DFT results

an O vacancy near the interface of orthorhombic HfO2(100) on amorphous Al2O3, 5.9 Å into the orthorhombic HfO2 from interface 1, at a site bonded to 3 Hf by HSE06 (remark: one site in one model; this method missed its lab check) => Fermi-contact term A<sub>iso</sub> for Hf-177, atom of highest spin density, q = +1 158.0 MHz
oxygen vacancy near the a-La<sub>2</sub>O<sub>3</sub>/a-HfO<sub>2</sub> interface, d = 5.4 Å from interface 1 into a-HfO<sub>2</sub>, local coordination 3 × Hf by HSE06 (remark: one site in one model; this method missed its lab check) => Fermi-contact term A<sub>iso</sub> for Hf-177, atom of highest spin density, q = +1 97.3 MHz